Simulation summary

At the a relaxation time of 10 fs in r2SCAN with spin-orbit coupling level, NaGeAs (R3m, rhombohedral) (temperature: 300, doping: 20) shows an n-type PF_max (300 K, τ = 10 fs) of 15.1 μW/(cm K²) and a (S²σ)_max for hole doping (CRTA, τ = 10 fs, T = 300 K) of 14.9 μW/(cm K²).
At the a relaxation time of 10 fs in r2SCAN with spin-orbit coupling level, Zn2Si2As3P (Fmm2, orthorhombic) (temperature: 300, doping: 18) shows an n-type PF_max (300 K, τ = 10 fs) of 9.1 μW/(cm K²) and a (S²σ)_max for hole doping (CRTA, τ = 10 fs, T = 300 K) of 5.8 μW/(cm K²).
At the a relaxation time of 10 fs in r2SCAN with spin-orbit coupling level, NaCdSb (Pnma, orthorhombic) (temperature: 300, doping: 20) shows an n-type PF_max (300 K, τ = 10 fs) of 5.5 μW/(cm K²) and a (S²σ)_max for hole doping (CRTA, τ = 10 fs, T = 300 K) of 4.5 μW/(cm K²).
At the a relaxation time of 10 fs in r2SCAN with spin-orbit coupling level, SrH2 (I4/mmm) (temperature: 300, doping: 20) shows an n-type PF_max (300 K, τ = 10 fs) of 21.2 μW/(cm K²) and a (S²σ)_max for hole doping (CRTA, τ = 10 fs, T = 300 K) of 3.2 μW/(cm K²).
According to a relaxation time of 10 fs in r2SCAN with spin-orbit coupling, BaCaGe (P4/nmm, tetragonal) (temperature: 300, doping: 20) has an n-type PF_max (300 K, τ = 10 fs) of 2.4 μW/(cm K²) and a (S²σ)_max for hole doping (CRTA, τ = 10 fs, T = 300 K) of 6.4 μW/(cm K²).
According to a relaxation time of 10 fs in r2SCAN with spin-orbit coupling, Bi2Sb2Se3 (R-3m, rhombohedral) (temperature: 300, doping: 20) has an n-type PF_max (300 K, τ = 10 fs) of 22.5 μW/(cm K²) and a (S²σ)_max for hole doping (CRTA, τ = 10 fs, T = 300 K) of 11.4 μW/(cm K²).
According to a relaxation time of 10 fs in r2SCAN with spin-orbit coupling, Pt2TeI2 (I-4m2) (temperature: 300, doping: 19) has an n-type PF_max (300 K, τ = 10 fs) of 7.3 μW/(cm K²) and a (S²σ)_max for hole doping (CRTA, τ = 10 fs, T = 300 K) of 20.9 μW/(cm K²).
At the a relaxation time of 10 fs in r2SCAN with spin-orbit coupling level, K2RhInH6 (Fm-3m, cubic) (temperature: 300, doping: 20) shows an n-type PF_max (300 K, τ = 10 fs) of 70.7 μW/(cm K²) and a (S²σ)_max for hole doping (CRTA, τ = 10 fs, T = 300 K) of 7.1 μW/(cm K²).
At the a relaxation time of 10 fs in r2SCAN level, Au2BrCl (P42cm, tetragonal) (temperature: 300, doping: 19) shows an n-type PF_max (300 K, τ = 10 fs) of 4.2 μW/(cm K²) and a (S²σ)_max for hole doping (CRTA, τ = 10 fs, T = 300 K) of 29.3 μW/(cm K²).
According to a relaxation time of 10 fs in LDA with spin-orbit coupling, Li4CeSn2 (R-3m, rhombohedral) (temperature: 300, doping: 20) has an n-type PF_max (300 K, τ = 10 fs) of 1.8 μW/(cm K²) and a (S²σ)_max for hole doping (CRTA, τ = 10 fs, T = 300 K) of 24.9 μW/(cm K²).